Calculations on Cd1 Cl6 Ni1 Rb1 in C2, No. 5 with HSE yield a calculated bandgap of 1.57 eV.